Computed values

- Sc5MnCu4 [P4/mmm], (110) surface, 9.0 Å film: PBEsol density of states within about 0.2 eV of the Fermi energy 0.959 states/eV per atom, spin polarisation near the Fermi level -10.67 %, largest atomic spin magnetic moment 2.702 μB
- Ba4SnP [P4/mmm], (101) surface, 9.1 Å film: r2SCAN+SOC density of states within about 0.2 eV of the Fermi energy 0.491 states/eV per atom
- L12 Tl₃Yb, (111) facet, 5.4-Å-thick slab: HSE06 (remark: doubtful) density of states within about 0.2 eV of the Fermi energy 0.386 states/eV per atom
- Ga₂Hf [#65], (010) facet, 12.7-Å-thick slab: TM density of states within about 0.2 eV of the Fermi energy 0.328 states/eV per atom
- MgScNi [Cmcm], (001) surface, 9.4 Å film: HSEsol density of states within about 0.2 eV of the Fermi energy 0.610 states/eV per atom
- Ga₅Sc₄Ca [#123], (110) facet, 9.5-Å-thick slab: v2-sregTM density of states within about 0.2 eV of the Fermi energy 0.609 states/eV per atom
- SrRuPF [P4/nmm], (100) surface, 8.0 Å film: HSE06 density of states within about 0.2 eV of the Fermi energy 0.232 states/eV per atom
- Sc₂Y₂CSb₂ [#139]: PBEsol density of states within about 0.2 eV of the Fermi energy 0.907 states/eV per atom, G_Hill 48.31 GPa, Young's modulus E in the Hill approximation 122.2 GPa, elastic modulus C11 175.6 GPa, elastic modulus C12 43.00 GPa, elastic modulus C13 41.57 GPa
- Ag₃Zr₂ [#139], (110) facet, 9.5-Å-thick slab: v2-sregTM density of states within about 0.2 eV of the Fermi energy 0.785 states/eV per atom
- Mo₂W₃Ta₂ [#166]: PBEsol density of states within about 0.2 eV of the Fermi energy 0.402 states/eV per atom, G_Hill 125.0 GPa, Young's modulus E in the Hill approximation 326.4 GPa, elastic modulus C11 443.1 GPa, elastic modulus C12 192.0 GPa, elastic modulus C13 208.4 GPa
- Au2GaSb [I-42d], (110) surface, 6.4 Å film: r2SCAN density of states within about 0.2 eV of the Fermi energy 0.343 states/eV per atom
- MgRh2Zn2 [P4/mbm], (100) surface, 10.3 Å film: PBEsol density of states within about 0.2 eV of the Fermi energy 0.473 states/eV per atom
- CoLaGe₃ [#107], (100) facet, 8.6-Å-thick slab: r2SCAN+rVV10 density of states within about 0.2 eV of the Fermi energy 0.558 states/eV per atom
- Rh2In2Sn, (10-10) film, about 8 Å thick (on the ordered crystal's own axes), with Ga for the outermost In: HSE06 density of states within about 0.2 eV of the Fermi energy 0.354 states/eV per atom
- AlPdMg₂ [#194], (0001) facet, 17.2-Å-thick slab: mBEEF density of states within about 0.2 eV of the Fermi energy 0.302 states/eV per atom
- Ni₄Pd₃Co [#139], (100) facet, 9.2-Å-thick slab: HISS (remark: doubtful: the cells may be in different spin or electronic states, so their differences needn't come from the stated change) density of states within about 0.2 eV of the Fermi energy 0.233 states/eV per atom, spin polarisation near the Fermi level -15.74 %, largest atomic spin magnetic moment 1.995 μB
- Co2AuCuSn4 [P-3m1], (10-10) surface, 7.0 Å film: HSE06 density of states within about 0.2 eV of the Fermi energy 0.374 states/eV per atom
- C54 TiGe₂: HSE06 density of states within about 0.2 eV of the Fermi energy 0.263 states/eV per atom
- BaAg2Ge2 [I4/mmm]: PBEsol density of states within about 0.2 eV of the Fermi energy 0.355 states/eV per atom
- AuPtNb [#63], (001) facet, 4.6-Å-thick slab: PBEsol density of states within about 0.2 eV of the Fermi energy 0.935 states/eV per atom
- NiCoFe, (001)-oriented film, around 11 Å in thickness, indices relative to the ordered structure's axes, outermost Fe exchanged for Cu: PBEsol density of states within about 0.2 eV of the Fermi energy 0.994 states/eV per atom, spin polarisation near the Fermi level -65.50 %, largest atomic spin magnetic moment 2.512 μB
- CuAu₂, (001)-oriented film, t ≈ 11 Å, outermost Au atoms replaced with Pd: PBEsol density of states within about 0.2 eV of the Fermi energy 0.513 states/eV per atom
- Nb₂ScB₄ [#71]: r2SCAN density of states within about 0.2 eV of the Fermi energy 0.224 states/eV per atom
- AuRu₂Sc₃ [#123]: MGGAC density of states within about 0.2 eV of the Fermi energy 0.376 states/eV per atom
- orthorhombic gersdorffite (NiAsS), (100) facet, 8.4-Å-thick slab: r2SCAN+SOC density of states within about 0.2 eV of the Fermi energy 0.450 states/eV per atom
- Zn₂Fe [#63], (010) facet, 13.9-Å-thick slab: PBEsol density of states within about 0.2 eV of the Fermi energy 0.617 states/eV per atom, spin polarisation near the Fermi level -24.23 %, largest atomic spin magnetic moment 2.215 μB
- Al₂Pd₄Mg₃ [#164], (10-11) facet, 10.3-Å-thick slab: HSE03 density of states within about 0.2 eV of the Fermi energy 0.350 states/eV per atom
- ordered Hf₀.₇₅Ti₀.₂₅P, (11-20)-oriented film, t ≈ 7 Å, outermost P atoms replaced with Sb: PBEsol density of states within about 0.2 eV of the Fermi energy 0.672 states/eV per atom
- SnInCu [#216], (110) facet, 17.8-Å-thick slab: GAM (remark: doubtful) density of states within about 0.2 eV of the Fermi energy 0.327 states/eV per atom
- GaCo₂Fe [#225]: HSE06 density of states within about 0.2 eV of the Fermi energy 0.559 states/eV per atom, spin polarisation near the Fermi level -54.19 %, largest atomic spin magnetic moment 3.166 μB
- TaHf₂S₄Se₂ [#12], two-dimensional (2D) nanosheet, 2L: vdW-DF-cx density of states within about 0.2 eV of the Fermi energy 0.342 states/eV per atom
- PtZr₂Mg, (110)-oriented film, t ≈ 12 Å, outermost Mg atoms replaced with In: v2-sregTM density of states within about 0.2 eV of the Fermi energy 0.712 states/eV per atom